[harmonic transition-state theory on RPBE//rev-vdW-DF2] reaction Ni(iPr-dad)* → Ni* + iPr-dad* on Ni/Si-terminated NiSi(111), iPr-dad: 1,4-diisopropyl-1,4-diazabutadiene (remark: the saddle has no imaginary mode on a rigid slab): log₁₀ of the forward rate constant kf (s⁻¹) at 200 °C = 1.4, log₁₀ of the forward rate constant kf (s⁻¹) at 300 °C = 3.3, log₁₀ of the forward rate constant kf (s⁻¹) at 400 °C = 4.6
[r2SCAN+rVV10] BF3 adsorbed on hydroxylated β-Ga2O3(010) with 5.8 terminal OH and 5.8 bridging OH per nm², molecularly adsorbed at 0.73 per nm² (remark: not checked against measurements; a bond of the surface opens): electronic adsorption energy ΔE_ads, exothermic negative = -1.67 eV
[binary-encounter-Bethe (BEB) theory on G0W0 levels//ωB97X-D3(BJ)] gaseous AsOCl3, name: trichlorooxoarsenic (remark: not checked against measurements): total cross section for ionization by electron impact at 100 eV = 13.7 Å², total cross section for ionization by electron impact at 200 eV = 10.8 Å², total cross section for ionization by electron impact at 500 eV = 6.32 Å², total cross section for ionization by electron impact at 1000 eV = 3.81 Å²
[r2SCAN meta-GGA] a-Ga-Zn-O (cation ratio Ga:Zn = 1:5), 10 O atoms (those within 4 Å of the defect) at an O vacancy holding one H (charge +1; as H on metal; the missing O was bonded to 1 Ga and 2 Zn; nearest metals Ga at 1.8 Å, Zn at 1.9 Å, Zn at 2.4 Å, Zn at 3.3 Å and Zn at 3.6 Å) (remark: not checked against measurements; a learned potential made the glass; without the cell's charged background, about 0.2 eV higher per unit of positive charge): initial-state contribution to the mean oxygen 1s binding-energy shift from the same atoms in the absence of the defect = 0.26 eV
[r2SCAN with half a core hole] a-In-Zn-O (cation ratio In:Zn = 1:2), O atom (neighbours Zn at 1.98 Å (which has 4 O), In at 2.10 Å (5 O), Zn at 2.12 Å (5 O), In at 2.23 Å (5 O)), defect-free, melt-quenched sample 4, broadened by 1 eV, energy scale aligned to the experimental peak of ZnO (remark: such values missed their lab check; a learned potential made the glass): O K-edge onset energy (σ = 0.25 Mb) = 531.35 eV, center of gravity of the O K-edge absorption from 528 to 548 eV = 538.58 eV, O K-edge XAS peak position (1st of 4 peaks) = 534.3 eV, O K-edge photoabsorption peak location (no. 2 of 4) = 536.8 eV, O K-edge photoabsorption peak location (no. 3 of 4) = 541.6 eV, location of the 4th of 4 maxima in the O K-edge absorption cross-section = 544.3 eV
[r2SCAN meta-GGA] A-La2O3, carbon substituting for oxygen, N↑ − N↓ equivalent to 0 μB at q = +4 and 1 μB at q = +3, higher-lying local minimum at q = +3 (remark: it has rearranged away from the named sites; one charge is never the lowest (negative U); such barriers missed their lab check, and real ones can be far lower): Marcus-theory energy barrier to electron capture, initial charge +4 = 0.02 eV
[r2SCAN meta-GGA] Ru (P63/mmc), periodically ordered alloy containing 1 Sn_Ru per 16 Ru lattice sites, Ru15Sn (P-6m2), uncharged cell, stretched in the [0001] direction with all other strains free to relax (remark: run without spin, though a magnetic state lies lower at the highest stress): relative change in volume ΔV/V0 under 1% tensile strain = 0.5 %, relative change in volume ΔV/V0 under 2.5% tensile strain = 1.3 %, relative change in volume ΔV/V0 under 5% tensile strain = 2.7 %, relative change in volume ΔV/V0 under 7.5% tensile strain = 4.3 %, relative change in volume ΔV/V0 under 8.8% tensile strain = 5.0 %, relative change in volume ΔV/V0 under 10% tensile strain = 5.7 %
[PBEsol on HSE06 geometries] 4H-SiC (P63mc), Ga on Si's site next to a vacancy of C, 4H polytype, charge 0, spin 1/2, on the hexagonal site of Si and the quasi-cubic site of C, about Cs symmetry, nucleus: Si with 4 C at 1.88 to 1.89 Å, 3.03 Å from the atom with the most spin, mean of 2 alike (remark: the isotropic part lacks core polarization): ²⁹Si a_iso = -21.4 MHz, A_dip(²⁹Si) (A∥ = A_iso + 2A_dip) = -2.76 MHz